Within r2SCAN, MgGaAl4 (space group Cmcm) is found to have a principal plasma energy ratio ħω_p,mid/ħω_p,max of 0.97, a flat-surface absorptance averaged over the solar spectrum of 8 %, a light transmittance τv of a layer of thickness 10 nm under daylight illumination of 9 %, a plasmonic FOM (−Re ε/Im ε) at 633 nm of 2.90, a R at 633 nm of 92 % and a difference in reflectivity between polarization directions at a wavelength of 633 nm of 2 points.